Simulation summary

## Cu2O(100) with 5.6 bridging OH per nm² (a model of copper's native oxide), butanethiol adsorbed, 1.43 nm² cell, gas at 10 Pa
transition-state theory on r²SCAN+rVV10 results
remark: not checked against measurements
log10 of the fractional coverage of physisorbed or chemisorbed intact molecules in equilibrium with the gas at 250 °C, not counting reactions: -6.4

## vanadium–rubidium neutral-atom pair in isolation, lowest electronic state found, relative to the separate atoms
scalar-relativistic PBE0 results
remark: not checked against measurements
interaction potential at an internuclear distance of 1.2 Å: 55.05 eV
interaction potential at an internuclear distance of 1.3 Å: 36.84 eV
interaction potential at an internuclear distance of 1.4 Å: 24.79 eV
interaction potential at an internuclear distance of 1.5 Å: 16.69 eV
interaction potential at an internuclear distance of 1.6 Å: 11.21 eV
interaction potential at an internuclear distance of 1.8 Å: 5.086 eV

## the aqueous conversion of [Sb(C6H4O2)(OH)(H2O)] (seesaw, singlet, ligand bound by 2 phenolic O) to [Sb(C6H4O2)(OH)] (trigonal pyramidal, singlet, ligand bound by 2 phenolic O), balanced by liquid water; ligand, in any protonation state: catecholate
r²SCAN-D4/SMD//B3LYP-D4 with no outer waters results
remark: not checked against measurements
ΔG⦵ at 25 °C: -0.7 kJ mol⁻¹

## Si nitride Si-N scission by H3PO4 (Si(NH2)F2-NHSiH3 cluster, aqueous phase), 3 further explicit waters, etchant at 1 mol/L, associative path
B3LYP-D4/C-PCM results
remark: this method missed its lab check; probably overstates the barrier, as another protonated group would leave first; ωB97M-V's Si-N barriers are far below those from measured etch rates
free energy difference at 25 °C between the two points that fix the ωB97M-V barrier (upper minus lower): 40.8 kJ mol⁻¹

## Rh (Fm-3m), Cu migration by the vacancy mechanism, path: the lowest for long-range travel, on Rh's site, paired with a vacancy of Rh
RPBE results
remark: a rival form or path lies close; the same calculation in PBEsol missed its lab check
activation volume for migration (positive when the barrier increases with pressure): 2.2 Å³
lowest slope of migration energy vs. tensile biaxial strain in the (111) plane among hop orientations: -61 meV/%
strain derivative of the migration barrier for biaxial strain in the (111) plane (tensile positive), maximum over orientations: -44 meV/%
lowest (signed) strain coefficient of the migration energy among orientations, under uniaxial tension along [100]: -100 meV/%
(∂E_m/∂ε)_max over orientations, uniaxial stress along [100], tension positive: 30 meV/%

## supported cluster of 4 iridium atoms on bare β-Si3N4(0001), lowest form found, unreacted with the surface
rev-vdW-DF2 results
remark: the same calculation in r2SCAN+rVV10 missed its lab check; the surface is metastable, as it has a lower form
E_b/n relative to isolated adatoms (positive = attractive): 0.25 eV
energy required to detach a single atom from the cluster onto the bare surface as an isolated adatom: -0.30 eV
ΔE per atom relative to bulk metal: 1.24 eV
E_b = (E_slab + n E_atom − E_cluster/slab)/n: 6.47 eV
reaction energy for dissociation into adsorbed fragments of 2 and 2 atoms: -0.59 eV

## amorphous HfO2 with 6.7 OH/nm², reaction O-H* + HfCp2Cl2 → O-Hf(C5H5)Cl2* + CpH (HfCp2Cl2 = dichlorobis(cyclopentadienyl)hafnium), 1.19 nm² cell
r²SCAN+rVV10 results
remark: this method missed its lab check on barriers; one patch of a glass that a learned potential made
surface reaction barrier starting from the adsorbed state: 0.63 eV
E_TS relative to the separated reactants: -0.71 eV

## amorphous 1:3:2 indium-gallium-zinc oxide, O atom (neighbours Ga at 1.87 Å (which has 4 O), Ga at 1.88 Å (4 O), Ga at 2.04 Å (5 O)), defect-free, quenched sample 2, 1 eV broadening, energy scale calibrated to ZnO's measured peak
r²SCAN with a full core hole results
remark: such values missed their lab check; a learned potential made the glass
O K-edge absorption threshold (taken at a cross-section of 0.25 Mb): 532.92 eV
centroid energy of the O K-edge absorption spectrum between 528 and 548 eV: 538.46 eV
O K-edge XANES peak energy (peak 1 of 2): 535.0 eV
O K-edge absorption peak energy (2nd of 2 peaks): 543.2 eV